* SrZnBiH (P4/nmm): HSE06 (remark: without spin-orbit coupling) calculated band gap 0.3 eV